Calculated properties

r2SCAN run on ThAl2Ge2 (space group P-3m1) finished: average volume per atom = 21.8 Å^3/atom